Computed values

MgCdS2 (space group Pna21), (010) surface, 12.2 Å film by HSE06 → calculated smallest direct gap 3.537 eV